First-principles data

homogeneous gas-phase protolytic reaction between TaH2(CH3O)3 and H2 producing TaH3(CH3O)2 and CH3OH by ωB97M-V//ωB97X-D3(BJ) (remark: this method missed its lab check on transition metals' reaction enthalpies) → Δ_rH(298 K) 130.9 kJ/mol, molar Gibbs energy change on reaction at 100 °C and a pressure of 1 bar 112.8 kJ/mol, molar Gibbs energy change on reaction at 200 °C and a pressure of 1 bar 108.1 kJ/mol, molar Gibbs energy change on reaction at 300 °C and a pressure of 1 bar 103.7 kJ/mol, molar Gibbs energy change on reaction at 400 °C and a pressure of 1 bar 99.6 kJ/mol
homogeneous gas-phase protolytic reaction between In(CH3)3 and CH3SH producing In(CH3S)(CH3)2 and CH4 by PW6B95-D3(BJ)//ωB97X-D3(BJ) → Δ_rH(298 K) -120.3 kJ/mol